DFT results

r2SCAN+rVV10 predicts that Pd3Ca4Sb8 in P-4m2 has a ρλ along the worst axis of 89.3 ×10⁻¹⁶ Ω m².